Simulation summary

harmonic transition-state theory on rev-vdW-DF2 run on scission of chemisorbed SiClI into adsorbed SiI and adsorbed Cl on CsCl-type RuSi(110) with Ru/Si termination (remark: this method missed its lab check on barriers) finished: log10(kf/s⁻¹) at 200 °C = 7.0, log10(kf/s⁻¹) at 300 °C = 7.9, log10(kf/s⁻¹) at 400 °C = 8.6, log10 of the reverse rate constant in s⁻¹ at 300 °C, per site at unit coverages = 11.1
HSE06 on r²SCAN geometries run on amorphous In-Ga-Zn oxide (In:Ga:Zn = 4:2:3), Ga atom (bonded to 5 O; 2.77 Å from the defect) at interstitial H (charge +1; as a hydroxyl; nearest metals Zn at 2.5 Å, Zn at 2.5 Å, In at 2.5 Å, Ga at 2.8 Å and Ga at 2.8 Å) (remark: such values missed their lab check; a learned potential made the glass) finished: C_Q(⁷¹Ga) = -14.2 MHz
rev-vdW-DF2 run on decomposition of adsorbed SiH2OC(CF3)(CHC(CF3)(O)) to adsorbed hfac and SiH2 on Ir(111), hfac: hexafluoroacetylacetonate (remark: further bonds break past the saddle) finished: O-Si bond length in the transition state (breaking bond) = 2.38 Å, imaginary frequency of the transition state (magnitude, rigid slab) = 203 cm-1, net Bader charge of the adsorbate at the transition state = -0.13 e, zero-point energy correction to the forward activation energy = -0.05 eV
RPBE ΔSCF on r²SCAN+rVV10 geometries run on Rh(111) (clean surface), Al atom (bonded to C and Cl, and to 3 Rh of the surface) of intact adsorbed AlMe2Cl, adsorbed at a surface density of 1.01 × 10¹⁴ per cm² (remark: its lab check passed, but had no case like this; partly dissociated, with a bond stretched by over 18%; its calibration, in a metal, may not carry over; at best metastable, as a reacted form is lower) finished: Al 2p3/2 BE (vs. EF, one-point calibration to experiment) = 72.84 eV
DD-r²SCAN run on α-quartz SiO2 (P3221), N interstitial defect (N_i), net magnetization 0 μB (q = +1), 1 μB (q = 0) (remark: a lower electronic state was found; such values missed their lab check) finished: emission bandwidth at 0 K for electron capture by a center of charge +1 = 0.83 eV, emission FWHM at 0 K for hole capture in charge state 0 = 0.83 eV
transition-state theory on optB88-vdW//r²SCAN+rVV10 run on bare Mo(110) slab, bis(cyclopentadienyl)ruthenium adsorbed, in-plane cell area 1.12 nm², pressure of the gas 10 Pa (remark: not checked against measurements; crowded by its periodic images; the adsorbed molecule has a nearly broken bond) finished: common logarithm of the fraction of sites occupied by the intact molecule at equilibrium at 250 °C, disregarding reactions = 0.0
scalar-relativistic LDA run on isolated system of one neutral cobalt atom and one neutral technetium atom, lowest electronic state found, classical scattering, repulsive part of the potential, vs. center-of-mass energy (remark: not checked against measurements) finished: momentum-transfer cross section at 100 eV = 3.56 Å², momentum-transfer cross section at 300 eV = 2.34 Å², momentum-transfer cross section at 1000 eV = 1.36 Å², momentum-transfer cross section at 3000 eV = 0.731 Å²
rev-vdW-DF2 run on formation of B* and Me-amd* from BN(C(CH3)(NCH3))(CH3)* on the (10-11) facet of Ru, Me-amd: N,N'-dimethylacetamidinate (remark: this method missed its lab check) finished: Ea from the adsorbed reactant = 1.02 eV